When the gas-phase dissociative electron attachment e⁻ + SnMe(OH)2 → Sn(OH)2⁻ + CH3 is calculated with ωB97M-V//ωB97X-D3(BJ) (remark: not checked against measurements), the thermochemical threshold energy at 0 K is 0.28 eV. We ran CCSD(T)//ωB97X-D3(BJ) on the gas-phase dissociative ionization e⁻ + Sn(acac) → Sn⁺ + acac + 2 e⁻ (acac: acetylacetonato) (remark: not checked against measurements) and found that its thermochemical threshold energy at 0 K is 10.68 eV. When the formation of the PCl⁺/Cl⁻ ion pair in electron collisions with free PCl2 molecules is calculated with r²SCAN-D4//ωB97X-D3(BJ) (remark: not checked against measurements), the thermochemical threshold energy at 0 K is 9.12 eV. When the gas-phase ion-pair formation e⁻ + Al(iBu) → Al⁺ + iBu⁻ + e⁻ is calculated with ωB97M-V//ωB97X-D3(BJ) (remark: not checked against measurements), the thermochemical threshold energy at 0 K is 8.46 eV. When the gas-phase dissociative ionization e⁻ + InMe2(NH3) → InMe(NH3)⁺ + CH3 + 2 e⁻ is calculated with ωB97M-V//ωB97X-D3(BJ) (remark: not checked against measurements), the thermochemical threshold energy at 0 K is 7.88 eV. We ran ωB97M-V//ωB97X-D3(BJ) on ion-pair production in the gas phase (e + W(C2H4)(CO)4 → C2H4⁺ + W(CO)4⁻ + e) (remark: not checked against measurements) and found that its thermochemical threshold energy at 0 K is 10.15 eV. We ran r²SCAN-D4//ωB97X-D3(BJ) on gas-phase SiF2(NH2)⁺ production via e⁻ + SiF2(NH2)2 → SiF2(NH2)⁺ + NH2 + 2e⁻ (remark: not checked against measurements) and found that its thermochemical threshold energy at 0 K is 12.40 eV. We ran B2GP-PLYP-D3(BJ)//ωB97X-D3(BJ) on the gas-phase ion-pair formation e⁻ + B(allyl)Me2 → B(allyl)Me⁺ + CH3⁻ + e⁻ (remark: not checked against measurements) and found that its thermochemical threshold energy at 0 K is 10.37 eV. We ran r²SCAN-D4//ωB97X-D3(BJ) on the gas-phase dissociative ionization e⁻ + PMe2(NEt2) → PMe2⁺ + NEt2 + 2 e⁻ (remark: not checked against measurements) and found that its thermochemical threshold energy at 0 K is 10.60 eV. We ran r²SCAN-D4//ωB97X-D3(BJ) on the gas-phase dissociative electron attachment e⁻ + tBuNH2 → CH3C(CH2)(CH3)NH2⁻ + H (parent molecule: tert-butylamine) (remark: not checked against measurements) and found that its thermochemical threshold energy at 0 K is 3.99 eV. We ran PBE0-D3(BJ)//ωB97X-D3(BJ) on the gas-phase dissociative ionization e⁻ + AlBr3(py) → AlBr3 + pyridine⁺ + 2 e⁻ (py: pyridine) (remark: not checked against measurements) and found that its thermochemical threshold energy at 0 K is 10.68 eV. When the gas-phase DEA reaction CClBrI2 + e⁻ → CClI2⁻ + Br is calculated with ωB97M-V//ωB97X-D3(BJ) (remark: not checked against measurements), the thermochemical threshold energy at 0 K is -0.11 eV. We ran PBE0-D3(BJ)//ωB97X-D3(BJ) on the gas-phase ion-pair formation e⁻ + IrCp(NMe3) → Ir(NMe3)⁺ (rearranged) + Cp⁻ + e⁻ (remark: not checked against measurements) and found that its thermochemical threshold energy at 0 K is 7.58 eV. When the gas-phase ion-pair formation e⁻ + GeCl2(NCMe) → GeCl2⁻ + MeCN⁺ + e⁻ (NCMe: acetonitrile) is calculated with r²SCAN-D4//ωB97X-D3(BJ) (remark: not checked against measurements), the thermochemical threshold energy at 0 K is 10.64 eV. We ran B2GP-PLYP-D3(BJ)//ωB97X-D3(BJ) on the gas-phase ion-pair formation e⁻ + TiCl3(NHMe) → TiCl3⁻ + NHMe⁺ (rearranged) + e⁻ (remark: not checked against measurements) and found that its thermochemical threshold energy at 0 K is 7.42 eV. We ran PBE0-D3(BJ)//ωB97X-D3(BJ) on the gas-phase dissociative ionization e⁻ + Ga(NMe2) → Ga⁺ + NMe2 + 2 e⁻ (remark: not checked against measurements) and found that its thermochemical threshold energy at 0 K is 9.04 eV. We ran ωB97M-V//ωB97X-D3(BJ) on the gas-phase dissociative ionization e⁻ + InMe(O2CH) → InMe⁺ + O2CH + 2 e⁻ (remark: not checked against measurements) and found that its thermochemical threshold energy at 0 K is 10.44 eV. When the gas-phase dissociative electron attachment e⁻ + RhCp(CO)(py) → Rh(CO)(py)⁻ (rearranged) + Cp (py: pyridine) is calculated with B2GP-PLYP-D3(BJ)//ωB97X-D3(BJ) (remark: not checked against measurements), the thermochemical threshold energy at 0 K is 1.53 eV. When the gas-phase dissociative electron attachment e⁻ + HfMe(NMe2) → HfMe + NMe2⁻ is calculated with PBE0-D3(BJ)//ωB97X-D3(BJ) (remark: not checked against measurements; the spin-orbit correction may lower a closed shell slightly too much), the thermochemical threshold energy at 0 K is 3.49 eV. We ran PBE0-D3(BJ)//ωB97X-D3(BJ) on the gas-phase dissociative ionization e⁻ + SiF3(dmae) → SiF2(dmae)⁺ + F + 2 e⁻ (dmae: 2-dimethylaminoethoxo) (remark: not checked against measurements) and found that its thermochemical threshold energy at 0 K is 11.45 eV. When the gas-phase dissociative electron attachment e⁻ + AlF3(OMe2) → AlF2(OMe2)⁻ (as loosely held pieces) + F is calculated with PBE0-D3(BJ)//ωB97X-D3(BJ) (remark: not checked against measurements), the thermochemical threshold energy at 0 K is 5.68 eV. We ran PBE0-D3(BJ)//ωB97X-D3(BJ) on the gas-phase dissociative ionization e⁻ + SnMe2I → SnMeI + CH3⁺ + 2 e⁻ (remark: not checked against measurements) and found that its thermochemical threshold energy at 0 K is 11.41 eV. When the gas-phase dissociative electron attachment e⁻ + Te(OH) → Te + OH⁻ is calculated with ωB97M-V//ωB97X-D3(BJ) (remark: not checked against measurements), the thermochemical threshold energy at 0 K is 0.90 eV. When the ionizing electron–SnH2(OH)2 collision producing SnH2(OH) + OH⁺ + 2e in the gas phase is calculated with PBE0-D3(BJ)//ωB97X-D3(BJ) (remark: not checked against measurements), the thermochemical threshold energy at 0 K is 16.75 eV. We ran B2GP-PLYP-D3(BJ)//ωB97X-D3(BJ) on the ionizing electron–IrCl(OH) collision producing IrCl + OH⁺ + 2e in the gas phase (remark: not checked against measurements) and found that its thermochemical threshold energy at 0 K is 16.73 eV. When the gas-phase reaction e + AsO2(OH) → AsO(OH) + O⁺ + 2e is calculated with PBE0-D3(BJ)//ωB97X-D3(BJ) (remark: not checked against measurements), the thermochemical threshold energy at 0 K is 16.64 eV. We ran B2GP-PLYP-D3(BJ)//ωB97X-D3(BJ) on the gas-phase dissociative ionization e⁻ + CoCl2(tmeda) → CoCl2⁺ + tmeda + 2 e⁻ (tmeda: tetramethylethylenediamine) (remark: not checked against measurements) and found that its thermochemical threshold energy at 0 K is 13.03 eV. We ran CCSD(T)//ωB97X-D3(BJ) on the gas-phase dissociative ionization e⁻ + B(CO) → B⁺ + CO + 2 e⁻ (remark: not checked against measurements) and found that its thermochemical threshold energy at 0 K is 8.98 eV. When the gas-phase dissociative ionization e⁻ + ZrCpH2 → ZrH2⁺ + Cp + 2 e⁻ is calculated with CCSD(T)//ωB97X-D3(BJ) (remark: not checked against measurements), the thermochemical threshold energy at 0 K is 11.83 eV. When the gas-phase dissociative ionization e⁻ + BOI → BI⁺ + O + 2 e⁻ is calculated with B2GP-PLYP-D3(BJ)//ωB97X-D3(BJ) (remark: not checked against measurements), the thermochemical threshold energy at 0 K is 17.63 eV. When the gas-phase dissociative electron attachment e⁻ + AsH2(iPr) → AsH(iPr) + H⁻ is calculated with CCSD(T)//ωB97X-D3(BJ) (remark: not checked against measurements), the thermochemical threshold energy at 0 K is 2.37 eV. We ran r²SCAN-D4//ωB97X-D3(BJ) on the gas-phase ion-pair formation e⁻ + SnCl4(SMe2) → SnCl3(SMe2)⁺ + Cl⁻ + e⁻ (remark: not checked against measurements) and found that its thermochemical threshold energy at 0 K is 6.56 eV.